Simulation summary

Task: estimate the r2SCAN+rVV10 and r2SCAN result for C6H16Cl2N2O3 (P2_1).
Answer: second-order elastic constant C11 43.0 GPa, second-order elastic constant C12 24.2 GPa, second-order elastic constant C13 17.8 GPa, second-order elastic constant C22 34.2 GPa, second-order elastic constant C23 14.0 GPa and second-order elastic constant C33 33.0 GPa

Task: estimate the r2SCAN+rVV10 and r2SCAN result for lithium tartrate (Cc).
Answer: second-order elastic constant C11 97.9 GPa, second-order elastic constant C12 38.4 GPa, second-order elastic constant C13 19.5 GPa, second-order elastic constant C22 64.5 GPa, second-order elastic constant C23 15.9 GPa and second-order elastic constant C33 34.7 GPa

Q: What does r2SCAN give for orthorhombic Cu8GeS6?
A: The second-order elastic constant C44 is 28.8 GPa, the second-order elastic constant C55 is 33.2 GPa and the second-order elastic constant C66 is 26.2 GPa.

Q: What does r2SCAN give for AgAuAl2O4 (P-6m2)?
A: The second-order elastic constant C11 is 323 GPa, the second-order elastic constant C12 is 97.4 GPa, the second-order elastic constant C13 is 84.4 GPa, the second-order elastic constant C33 is 510 GPa and the second-order elastic constant C44 is 23.1 GPa.